DFT results

V<sub>4</sub>MnCrAl<sub>2</sub> (space group P-4m2), 1 + 1 superlattice; v2-sregTM; N(E) within ~0.4 eV of E<sub>F</sub>: 1.129 states/eV per atom
ZrTaV<sub>4</sub> (space group F-43m), 1 + 1 superlattice; HSE06; N(E) within ~0.4 eV of E<sub>F</sub>: 1.280 states/eV per atom; highest Γ-point phonon frequency of the simulation cell: 239.3 cm-1
Ti<sub>2</sub>PSe<sub>2</sub>, free-standing 2D crystal, two layers, parallel, Se over Se; HSE06+D3(BJ); N(E) within ~0.2 eV of E<sub>F</sub>: 0.318 states/eV per atom
titanium monoboride (TiB) (space group Cmcm); PBEsol+DMFT; largest paramagnetic-state d-shell local moment at long times: 0.122 μ_B; max. d-shell μ<sub>inst</sub>: 1.575 μ_B; ratio of the quasiparticle effective mass to the band mass: 1.139